Calculations on an In atom (neighbours O at 2.12, 2.18, 2.29, 2.31 and 2.63 Å; H at 1.72 Å; nearest metal In at 3.38 Å; 1.72 Å from the defect) at interstitial H (charge -1; as H on metal; nearest metals In at 1.7 Å, In at 3.1 Å, In at 3.1 Å, In at 3.2 Å and In at 3.5 Å) in In2O3 in the amorphous phase with LAK ΔSCF on r²SCAN geometries (remark: not checked against measurements; a learned potential made the glass; usually not the lowest form at this charge; includes a lasting rearrangement of the glass; without the cell's charged background, about 0.2 eV higher per unit of positive charge) yield a core-level In 3d binding-energy shift (relative to its element's mean in the defect-free film) of 0.00 eV.
With HSE06 ΔSCF on r²SCAN geometries, we obtain for an In atom (neighbours O at 2.05, 2.05, 2.15, 2.24 and 2.28 Å; nearest metal Zn at 3.06 Å) in amorphous InGaZnO_x (In/Ga/Zn molar ratio 2/1/3) (quenched sample no. 4, free of defects) (remark: not checked against measurements; a learned potential made the glass) a core-level In 3d binding-energy shift (relative to its element's mean in the defect-free film) of 0.16 eV.
With HSE06 ΔSCF on r²SCAN geometries, we obtain for an In atom (with a share of the trapped electrons; neighbours O at 2.21, 2.23, 2.27 and 2.42 Å; nearest metal Zn at 2.75 Å; 1.99 Å from the defect) at an O vacancy holding one H (charge -1; as H on metal; the missing O was bonded to 1 In and 3 Zn; nearest metals Zn at 1.3 Å, In at 2.0 Å, Zn at 2.1 Å, Zn at 2.3 Å and Zn at 3.1 Å) in amorphous In-Zn-O with In:Zn = 1:3 (remark: not checked against measurements; a learned potential made the glass; it may ionize in a larger cell; metals trap two of the electrons, and in HSE06 such forms are almost never as stable as charge +1; without the cell's charged background, about 0.2 eV higher per unit of positive charge) a core-level In 3d binding-energy shift (relative to its element's mean in the defect-free film) of -0.31 eV.
Calculations on an In atom (neighbours O at 2.12, 2.13, 2.14, 2.18 and 2.22 Å; nearest metal Ga at 3.15 Å; 2.54 Å from the defect) at interstitial H (charge +1; as a hydroxyl; nearest metals In at 2.5 Å, Zn at 2.5 Å, In at 2.6 Å, In at 2.8 Å and In at 3.0 Å) in amorphous InGaZnO_x (In/Ga/Zn molar ratio 4/1/1) with r²SCAN ΔSCF (remark: not checked against measurements; a learned potential made the glass; without the cell's charged background, about 0.2 eV higher per unit of positive charge) yield a core-level In 3d binding-energy shift (relative to its element's mean in the defect-free film) of 0.74 eV.
With r²SCAN ΔSCF, we obtain for an In atom (with a share of the trapped electrons; neighbours O at 2.20, 2.20, 2.26, 2.27 and 2.42 Å; nearest metal In at 2.84 Å; 3.72 Å from the defect) at interstitial H (charge -1; as a hydroxyl; nearest metals In at 2.5 Å, In at 2.6 Å, In at 2.7 Å, Ga at 2.8 Å and Ga at 3.1 Å) in amorphous In-Ga-O with In:Ga = 2:1 (remark: not checked against measurements; a learned potential made the glass; metals trap two of the electrons, and in HSE06 such forms are almost never as stable as charge +1; includes a lasting rearrangement of the glass; without the cell's charged background, about 0.2 eV higher per unit of positive charge) a core-level In 3d binding-energy shift (relative to its element's mean in the defect-free film) of -0.18 eV.
With r²SCAN ΔSCF, we obtain for an In atom (neighbours O at 2.08, 2.26, 2.27, 2.28 and 2.31 Å; H at 1.83 Å; nearest metal Ga at 3.22 Å; 1.83 Å from the defect) at interstitial H (charge -1; as H on metal; nearest metals In at 1.8 Å, In at 2.2 Å, Ga at 2.7 Å, Zn at 2.8 Å and Ga at 2.9 Å) in amorphous In-Ga-Zn oxide (In:Ga:Zn = 2:1:2) (remark: not checked against measurements; a learned potential made the glass; usually not the lowest form at this charge; without the cell's charged background, about 0.2 eV higher per unit of positive charge) a core-level In 3d binding-energy shift (relative to its element's mean in the defect-free film) of -0.08 eV.